First-principles data

monoclinic Tc$_2$P$_3$ (space group C2/m), neutral $\mathrm{V_{P}}$ (site 3 of 3), 30-atom host supercell, P-rich regime / r²SCAN+rVV10 (remark: doubtful: it includes the strain energy of another functional's geometry) / formation energy: 2.16 eV
TaW7 (space group P-4m2), neutral H interstitial, 32-atom cell, W-rich / PET-OMat-S (machine-learned potential) / formation energy: 0.35 eV
tetragonal Sc$_2$S (space group P4/nmm), neutral $\mathrm{V_{Sc}}$ (5-fold site), 24-atom host supercell, S-rich regime / r²SCAN+D3(BJ) / formation energy: -0.13 eV
orthorhombic ScHfZr$_6$ (space group Amm2), neutral $\mathrm{Hf_{Sc}}$, 32-atom host supercell, chemical potentials taken from the elemental phases / HSE (remark: doubtful: it includes the strain energy of another functional's geometry) / formation energy: 0.14 eV
Al7P2As5 (space group I-4m2), neutral Al-on-As antisite (site 2 of 3), 70-atom cell, from the pure elements / r²SCAN+D4 (remark: doubtful: it includes the strain energy of another functional's geometry) / formation energy: 4.28 eV
orthorhombic Y$_2$Ga$_3$Al$_3$ (space group Pmmm), neutral $\mathrm{Al_{Y}}$, 32-atom host supercell, chemical potentials taken from the elemental phases / r²SCAN / formation energy: 3.03 eV
LaCu2O4 (space group I41/a), neutral Cu vacancy, 28-atom cell, from the pure elements / GGA-PBEsol / formation energy: 2.64 eV
PtCs₂Cl₂Br₂ (space group Pmm2), neutral V(Br) defect, pure-element reservoirs, 28-atom supercell / SevenNet-0 (machine-learned potential) / formation energy: 1.66 eV
MgNi3 (space group P-4m2), neutral Ni vacancy (16-fold site), 24-atom cell, Mg-rich / GGA-PBEsol / formation energy: 1.05 eV
monoclinic In$_5$Ga$_2$AsSb$_6$ (space group Cm), neutral $\mathrm{V_{Ga}}$ (next to 1 As and 3 Sb), 42-atom host supercell, chemical potentials taken from the elemental phases / r²SCAN+D3(BJ) (remark: doubtful) / formation energy: 2.85 eV
tetragonal Rh$_{14}$CuAl (space group P4/mmm), neutral $\mathrm{Cu_{Rh}}$ (site 2 of 5), 32-atom host supercell, chemical potentials taken from the elemental phases / GGA-PBEsol / formation energy: 0.60 eV
triclinic GaAl$_2$N$_2$P (space group P1), neutral $\mathrm{V_{P}}$ (next to 3 Al and 1 Ga), 24-atom host supercell, chemical potentials taken from the elemental phases / PET-OMat-S (machine-learned potential) / formation energy: 1.75 eV
anatase titanium(IV) oxide (space group I4$_1$/amd), neutral $\mathrm{V_{O}}$, 30-atom host supercell, O-rich regime / MACE-MPA-0 (machine-learned potential) / formation energy: 4.71 eV
hexagonal Cu$_2$Si (space group P$\bar{6}$2m), neutral $\mathrm{H_{i}}$, 27-atom host supercell, Cu-rich regime / r²SCAN / formation energy: 1.56 eV
rhombohedral SnGe$_9$Si$_6$ (space group R3m), neutral $\mathrm{V_{Si}}$ (site 1 of 6), 48-atom host supercell, chemical potentials taken from the elemental phases / r²SCAN+SOC (remark: doubtful: it includes the strain energy of another functional's geometry) / formation energy: 2.86 eV
Co2Pt5Ni5 (space group C2/m), neutral N interstitial, 36-atom cell, from the pure elements / r²SCAN+rVV10 (remark: doubtful: it includes the strain energy of another functional's geometry) / formation energy: 1.33 eV
orthorhombic Na$_2$CdBr$_4$ (space group Cmmm), neutral $\mathrm{Cd_{Na}}$, 28-atom host supercell, chemical potentials taken from the elemental phases / PET-MAD-S 1.6 (machine-learned potential) / formation energy: 2.27 eV
monoclinic Sb$_6$STe$_8$ (space group Cm), neutral $\mathrm{Te_{Sb}}$ (site 2 of 4), 30-atom host supercell, chemical potentials taken from the elemental phases / HSE06+D3(BJ) (remark: doubtful: it includes the strain energy of another functional's geometry) / formation energy: 1.10 eV
Cd4Hg2S5Te (space group C222), neutral S-on-Hg antisite, 24-atom cell, from the pure elements / GGA-PBEsol / formation energy: 2.09 eV
hexagonal Zr$_5$Sb$_3$ (space group P6$_3$/mcm), neutral $\mathrm{Sb_{i}}$, 48-atom host supercell, Sb-rich regime / GGA-PBEsol / formation energy: -1.69 eV
rhombohedral Ba$_2$TlNbO$_6$ (space group R$\bar{3}$), neutral $\mathrm{V_{Nb}}$, 40-atom host supercell, chemical potentials taken from the elemental phases / HSE (remark: doubtful: it includes the strain energy of another functional's geometry) / formation energy: 19.69 eV
trigonal In$_5$AlAs$_5$Sb (space group P3m1), neutral $\mathrm{V_{As}}$ (site 5 of 5), 36-atom host supercell, chemical potentials taken from the elemental phases / r²SCAN (remark: doubtful) / formation energy: 3.05 eV
rhombohedral Hf$_2$V$_3$Rh (space group R$\bar{3}$m), neutral vanadium-on-Hf antisite, 24-atom host supercell, chemical potentials taken from the elemental phases / MS0 (remark: doubtful: it includes the strain energy of another functional's geometry) / formation energy: 1.15 eV
orthorhombic MgZn$_6$Ga$_2$ (space group Immm), neutral $\mathrm{Ga_{i}}$, 27-atom host supercell, chemical potentials taken from the elemental phases / vdW-DF-C09 (remark: doubtful: it includes the strain energy of another functional's geometry) / formation energy: 0.29 eV
cubic AgS$_2$ (space group Pa$\bar{3}$), neutral $\mathrm{Ag_{S}}$, 24-atom host supercell, S-rich regime / GGA-PBEsol / formation energy: 1.45 eV
hexagonal Pd$_6$Sn$_2$Te (space group P$\bar{6}$2m), neutral $\mathrm{V_{Sn}}$, 27-atom host supercell, chemical potentials taken from the elemental phases / r²SCAN (remark: doubtful) / formation energy: 1.93 eV
cubic VW (space group Fd$\bar{3}$m), neutral vanadium-on-W antisite, 32-atom host supercell, V-rich regime / GGA-PBEsol / formation energy: 0.06 eV
Ti4As3 (space group I-43d), neutral As vacancy, 28-atom cell, As-rich / rSCAN (remark: doubtful: it includes the strain energy of another functional's geometry) / formation energy: 2.97 eV
V3Te2 (space group I4/mmm), neutral V vacancy (9-fold site), 25-atom cell, Te-rich / r²SCAN+D3(BJ) / formation energy: 1.46 eV
monoclinic Pt$_2$Cu$_3$Al$_4$ (space group P2/m), neutral $\mathrm{V_{Pt}}$ (site 2 of 2), 36-atom host supercell, chemical potentials taken from the elemental phases / r²SCAN+SOC (remark: doubtful: it includes the strain energy of another functional's geometry) / formation energy: 2.25 eV
RhCu5 (space group Cmmm), neutral Rh-on-Cu antisite (site 3 of 3), 36-atom cell, Cu-rich / HSE (remark: doubtful: it includes the strain energy of another functional's geometry) / formation energy: 0.40 eV
rhombohedral GaGeSe (space group R$\bar{3}$m), neutral $\mathrm{V_{Ga}}$, 24-atom host supercell, chemical potentials taken from the elemental phases / vdW-DF3-opt1 (remark: doubtful: it includes the strain energy of another functional's geometry) / formation energy: 2.49 eV